Calculated properties

[r2SCAN+rVV10] amorphous silicon oxyfluoride (SiOF) whose F atomic fraction is 7% (represented by Si₃₆F₈O₆₈), reaction Si-F + HCl → Si-Cl + HF of one molecule with one Si-F bond, at one 1.58 Å bond picked as typical, with the attacked Si bonded to F at 1.58, O at 1.60, O at 1.60 and O at 1.63 Å, and the leaving F to 1 Si, in the product (remark: the glass is a bond-switching model): r(Si_attacked–Cl_molecule) = 2.01 Å
[r2SCAN+rVV10] porous OSG (SiCOH) network of composition Si₂₇C₁₈O₄₅H₅₄ with three Si atoms for every two methyl groups, reaction Si-CH3 + HCl → Si-Cl + CH4 of one molecule with one Si-CH3 bond, after the molecule has cleaved one typical 1.83 Å bond between the attacked Si center with 3 O and 1 C ligands and a leaving C connected to 3 H and 1 Si at 110, 110 and 112 degrees to that bond (remark: the glass is a bond-switching model): r(Si_attacked–Cl_molecule) = 2.03 Å